Simulation summary

tetragonal Au2AgCu [P4/mmm]; r2SCAN meta-GGA; volume 15.9 Å³ per atom